gaseous Re(NMe2)⁻, sextet, anion of: (dimethylamido)rhenium by PBE0-D3(BJ)//ωB97X-D3(BJ) → electronic energy difference E(quartet) − E(sextet) 0.45 eV
gaseous FeCp2, name: bis(cyclopentadienyl)iron by binary-encounter-Bethe (BEB) theory on Hartree-Fock orbitals with an ωB97M-V threshold (remark: not checked against measurements; its ionization threshold is unsure; Hartree-Fock's electronic state may differ from DFT's; may be too high, from the shift of the highest orbital) → total electron-impact ionization cross section at the peak 29.2 Å², E(σ_max) for electron-impact ionization 68 eV